Computed values

Task: estimate the DFT (PBEsol) result for Co2O4PbPd (P2/m, no. 10) (-1.5% uniaxial strain along [010]).
Answer: mean atomic volume 11.2 Å³/atom

Q: What does rev-vdW-DF2 give for NiP2S6Ti (C2, no. 5) (remark: doubtful)?
A: The effective mass of electrons is 1.33 m0.